First-principles data

Crystal  Space group  Functional  Remark  Mixing energy relative to NaLiCo2O4 and NaLiTi2O4 in the C2/m structure [meV/atom]
NaLiTiCoO4  Cm  PBE  doubtful: the cell and its end members may not have kept one structure  -73.58